{"formula": "CsTl2SeF", "sg": "P21/m, #11", "xc": "r2SCAN+rVV10", "energy spacing of the two uppermost valence bands [eV]": 0.22}